DFT results

[DFT-r2SCAN] YPdAg2 (Cmcm): electrons per atom (filled shells, Y 4d) = 2.0, band centre from the Fermi level (filled shells, Y 4d) = -2.49 eV, electrons per atom (filled shells, Pd 4d) = 9.4, band centre from the Fermi level (filled shells, Pd 4d) = -3.02 eV, electrons per atom (filled shells, Ag 4d) = 9.8, band centre from the Fermi level (filled shells, Ag 4d) = -4.97 eV
[DFT-r2SCAN] Ga6 In1 Sn1 (Amm2, orthorhombic): electrons per atom (filled shells, Ga 4p) = 1.9, band centre from the Fermi level (filled shells, Ga 4p) = -3.82 eV, electrons per atom (filled shells, Sn 5s) = 1.3, band centre from the Fermi level (filled shells, Sn 5s) = -6.94 eV, electrons per atom (filled shells, Sn 5p) = 2.3, band centre from the Fermi level (filled shells, Sn 5p) = -3.48 eV
[DFT-r2SCAN] 6H-perovskite Ba4Sb2O9 (P6_3/mmc, hexagonal): electrons per atom (filled shells, Ba 5p) = 5.9, band centre from the valence band top (filled shells, Ba 5p) = -10.77 eV, electrons per atom (filled shells, Sb 5s) = 0.7, band centre from the valence band top (filled shells, Sb 5s) = -6.93 eV, electrons per atom (filled shells, Sb 5p) = 1.1, band centre from the valence band top (filled shells, Sb 5p) = -3.69 eV
[DFT-r2SCAN] Ba2 In3 Sn4 Zn1 (P-4m2, tetragonal): electrons per atom (filled shells, Ba 5p) = 6.0, band centre from the Fermi level (filled shells, Ba 5p) = -14.65 eV, electrons per atom (filled shells, Zn 3d) = 10, band centre from the Fermi level (filled shells, Zn 3d) = -7.51 eV, electrons per atom (filled shells, In 5s) = 1.2, band centre from the Fermi level (filled shells, In 5s) = -6.13 eV
[DFT-r2SCAN] Pd2 Pt4 Rh3 (C2/m, monoclinic): electrons per atom (filled shells, Rh 4d) = 8.2, band centre from the Fermi level (filled shells, Rh 4d) = -2.69 eV, electrons per atom (filled shells, Pd 4d) = 9.2, band centre from the Fermi level (filled shells, Pd 4d) = -3.09 eV, electrons per atom (filled shells, Pt 5d) = 8.9, band centre from the Fermi level (filled shells, Pt 5d) = -3.50 eV
[DFT-r2SCAN] Na2SnTeO6 (P-31c): electrons per atom (filled shells, Sn 5s) = 0.7, band centre from the valence band top (filled shells, Sn 5s) = -5.76 eV, electrons per atom (filled shells, Sn 5p) = 0.9, band centre from the valence band top (filled shells, Sn 5p) = -3.30 eV, electrons per atom (filled shells, Te 5s) = 0.7, band centre from the valence band top (filled shells, Te 5s) = -8.91 eV
[r2SCAN+rVV10] C12H18N2S4 (P2_1/c, monoclinic): electrons per atom (filled shells, S 3p) = 4.0, band centre from the valence band top (filled shells, S 3p) = -2.57 eV
[DFT-r2SCAN] Hf1 Sn6 Ta6 (P6/mmm, hexagonal): electrons per atom (filled shells, Sn 5p) = 2.8, band centre from the Fermi level (filled shells, Sn 5p) = -3.54 eV